DD-PBE0 on HSE06 geometries gives a defect pair of an Y-on-Hf substitution and a Ta-on-Hf substitution in orthorhombic HfO2 (hafnium oxide) [Pca21, #29] (charge -1, spin 1/2, about C1 symmetry, nucleus: Hf with 7 O at 1.99 to 2.25 Å, 3.93 Å from the atom with the most spin) (remark: the electron may be partly the host's own) a Voronoi atomic spin population ρ of 0.006 electrons.

DD-PBE0 on HSE06 geometries gives Mg on B's site next to Si on B's site in BN [F-43m] (charge +1, spin 1/2, about Cs symmetry, nucleus: Si with 4 N at 1.65 to 1.69 Å, part of the defect, 4.29 Å from the atom with the most spin) a Voronoi atomic spin population ρ of 0.001 electrons.

HSE06 gives a defect pair of a Si-on-Ga substitution and an O-on-As substitution in ZB gallium arsenide (charge -1, spin 1/2, about Cs symmetry, nucleus: Ga with 3 As at 2.53 to 2.69 Å and 1 Ga at 2.84 Å, with the most spin, mean of 2 alike) (remark: this charge is never the stable one) a Voronoi atomic spin population ρ of 0.191 electrons, a s contribution to the site's PAW-sphere spin magnetisation of 0.159 electrons and a p-orbital spin population in the atom's PAW sphere of 0.031 electrons.

r2SCAN on HSE06 geometries gives Ni on La's site in hexagonal La2O3 [P-3m1] (charge -2, spin 1/2, about C1 symmetry, nucleus: La with 7 O at 2.37 to 2.74 Å and 1 Ni at 3.00 Å, 3.0 Å from the atom with the most spin) a Voronoi atomic spin population ρ of -0.009 electrons.

HSE06 gives a defect pair of a Sc-on-Si substitution and a Cl-on-C substitution in 4H-silicon carbide [P63mc, #186] (4H polytype, charge +1, spin 1/2, on the quasi-cubic site of C and the quasi-cubic site of Si, about Cs symmetry, nucleus: Si with 4 C at 1.89 to 1.90 Å and 1 Si at 2.61 Å, 2.61 Å from the atom with the most spin, mean of 2 alike) a Voronoi atomic spin population ρ of 0.063 electrons, a s contribution to the site's PAW-sphere spin magnetisation of 0.002 electrons, a p-orbital spin population in the atom's PAW sphere of 0.003 electrons and an atomic d spin population ρd (PAW sphere) of 0.017 electrons.

DD-PBE0 on HSE06 geometries gives a defect pair of a La-on-Zr substitution and a La-on-Zr substitution in monoclinic zirconia [P21/c, #14] (charge -1, spin 1/2, about C1 symmetry, nucleus: Zr with 7 O at 2.07 to 2.20 Å, 2.18 Å from the atom with the most spin) (remark: this charge is never the stable one) a Voronoi atomic spin population ρ of -0.016 electrons.

r2SCAN on HSE06 geometries predicts that a defect pair of the O vacancy and an Al-on-Y substitution in bixbyite yttrium oxide (charge +1, spin 1/2, on the Y site with 6 O at a mean 2.28 Å, about C1 symmetry, nucleus: Y with 5 O at 2.20 to 2.39 Å, 4.04 Å from the atom with the most spin) has a Voronoi atomic spin population ρ of 0.192 electrons.

r2SCAN on HSE06 geometries predicts that a defect pair of a Hf-on-Al substitution and a Hf-on-Al substitution in wurtzite aluminum nitride (charge +1, spin 1/2, about Cs symmetry, nucleus: Hf with 4 N at 2.03 to 2.08 Å, part of the defect and with the most spin, mean of 2 alike) has a Voronoi atomic spin population ρ of 0.269 electrons.